DFT results

Crystal & Symmetry & Theory & Result \\
\hline
Zr2InSb3 & P-4m2 & r2SCAN meta-GGA & average volume per atom 24.0 Å³/atom \\
CoSiO$_{3}$ & Pbca, orthorhombic & r2SCAN+U & elastic tensor component C$_{11}$ 183 GPa; elastic tensor component C$_{12}$ 61.0 GPa; elastic tensor component C$_{13}$ 52.5 GPa; elastic tensor component C$_{22}$ 215 GPa; elastic tensor component C$_{23}$ 82.5 GPa; elastic tensor component C$_{33}$ 162 GPa \\